Computed values

With PET-OMat-S (machine-learned potential), we obtain for Ga3In2P5 (R3m) ((0001) biaxial strain, ε = -2.25%) a volume of 22.3 Å³/atom. With PBEsol, we obtain for Na3SbO3 (I-43m) (at 6 GPa) a volume of 13.7 Å³/atom. With RPBE, we obtain for La2Rh2Cd (P4/mbm) a volume of 24.3 Å³/atom. Calculations on ZnPdTi2 (P4/mmm) with rVV10 yield a volume of 15.9 Å³/atom.